WGeSi (P4/nmm)
functional: PET-MAD-S 1.6 (machine-learned potential)
elastic constant C44: 153.1 GPa

Sc3B5As8 (Pm), Se substituting for As (site 8 of 8), 1 in 16
functional: DFT (PBEsol)
substitutional energy: -0.55 eV

HfSiS (P4/nmm, tetragonal), (1 0 0) surface plane, 7.0 Å thin film
functional: WC
remark: doubtful: it includes the strain energy of another functional's geometry
γ_surf: 1.76 J m-2

B2 CoAl (Pm-3m, cubic), (1 1 0) surface plane, 9.9 Å thin film
functional: DFT (PBE)
remark: doubtful: it includes the strain energy of another functional's geometry
γ_surf: 2.09 J m-2

TiNi2Al (Fm-3m, cubic), neutral vacant Ni site, simulation box of 32 atoms
functional: DFT (PBE)
mean outward relaxation of the nearest neighbours around the defect: -0.046 Å
displacement d_max of the most displaced host atom: 0.087 Å

ordered Sr2AlTa0.5Nb0.5O6 (I4/mmm, tetragonal)
functional: DFT (PBEsol)
remark: doubtful: the cell and its end members may not have kept one structure
alloy formation enthalpy from the P4/mmm parent compounds Sr2AlNbO6 and Sr2AlTaO6: 0.119 meV/atom

Ti8C3N (C222)
functional: AM05
remark: doubtful: it includes the strain energy of another functional's geometry
E_form: -0.89 eV per atom

NaCl-type SnSe, (1 1 0) surface plane, 8.4 Å thin film
functional: SCAN
remark: doubtful: it includes the strain energy of another functional's geometry
γ_surf: 0.18 J m-2

InBAs2 (R3m, rhombohedral)
functional: PET-MAD-S 1.6 (machine-learned potential)
volume: 20.5 Å³/atom

LiBeAs (P4/nmm, tetragonal), (1 0 0) surface plane, 7.5 Å thin film
functional: HSE06@PBE
computed E_g (direct): 2.172 eV

GaAl2N3 (Cm, monoclinic), Ti substitutional on Ga (site 2 of 2), on 1 of 6 sublattice sites
functional: DFT (PBE)
net spin magnetic moment per cell: 0.925 μ_B
maximum local spin moment: 0.719 μ_B

MgLiP (P-62m, hexagonal)
functional: DFT (PBE)
volume: 15.9 Å³/atom

ordered Cd2Ge0.5Si0.5O4 (P3m1, trigonal), F substitutional on O (site 3 of 4), F doping level: 6.25%
functional: DFT (PBEsol)
a: 6.446 Å
c-axis length: 5.367 Å
mean nearest-neighbor distance d_NN of the dopant site: 1.667 Å
atomic volume change ΔΩ/Ω_0: 2.483 %

CoPtNi2Si4 (Pm, monoclinic), Ga substitutional on Si (site 2 of 4), Ga doping level: 25%
functional: DFT (PBEsol)
mean density of states in a window of roughly ±0.4 eV centred on E_F: 0.378 states/eV per atom

1T-NbSe2
functional: DFT (PBE)
remark: doubtful: it includes the strain energy of another functional's geometry
E_form: -0.81 eV per atom

MgPd6Au (P4/mmm), Ni substituting for Pd (next to 4 Au and 8 Pd), 1 in 24
functional: DFT (PBEsol)
mean density of states in a window of roughly ±0.4 eV centred on E_F: 0.916 states/eV per atom
spin polarization around the Fermi energy: -6.80 %
net spin magnetic moment per cell: 1.319 μ_B
maximum local spin moment: 0.524 μ_B